Within r²SCAN+rVV10, Cs3CaGe2Br9 (P-3m1) is found to have a ΔH$_f$ of -1.55 eV/atom.
Zr$_4$NiPd (Cmmm) was studied in DFT-r2SCAN, where its ΔH$_f$ equals -0.34 eV/atom.
Within DFT-r2SCAN, Mn5B2P (I4/mcm) is found to have a ΔH$_f$ of -0.43 eV/atom.
potassium lead hafnium telluride (K2PbHfTe4) (P2/m) was studied in r²SCAN+rVV10, where its ΔH$_f$ equals -1.00 eV/atom.
Co$_2$CuSi$_2$ (P4/mbm) was studied in DFT-r2SCAN, where its ΔH$_f$ equals -0.29 eV/atom.
Ba$_2$NpSe$_4$ (Pbam) was studied in r²SCAN+rVV10, where its ΔH$_f$ equals -2.09 eV/atom.
Sc2NbRu3 (Cmmm) was studied in DFT-r2SCAN, where its ΔH$_f$ equals -0.63 eV/atom.
Within DFT-r2SCAN, NaInP$_2$S$_7$ (C2) is found to have a ΔH$_f$ of -0.58 eV/atom.
MoNi$_6$Sb (Pmm2) was studied in DFT-r2SCAN, where its ΔH$_f$ equals -0.03 eV/atom.
Within DFT-r2SCAN, ThCo$_2$P$_2$ (P4/nmm) is found to have a ΔH$_f$ of -1.04 eV/atom.
Within r²SCAN+rVV10, K$_2$Np$_2$TiS$_6$ (C2/m) is found to have a ΔH$_f$ of -1.80 eV/atom.
Rb4BiNp3S8 (R-3m) was studied in r²SCAN+rVV10, where its ΔH$_f$ equals -1.68 eV/atom.
NaSrLaH$_6$ (P3) was studied in DFT-r2SCAN, where its ΔH$_f$ equals -0.58 eV/atom.
Fr$_2$PdBr$_6$ (Fm$\bar{3}$m) was studied in r²SCAN+rVV10, where its ΔH$_f$ equals -1.16 eV/atom.
Within DFT-r2SCAN, MgPd$_{14}$Bi (P4/mmm) is found to have a ΔH$_f$ of -0.19 eV/atom.
Ba$_4$Ir (Fdd2) was studied in DFT-r2SCAN, where its ΔH$_f$ equals -0.20 eV/atom.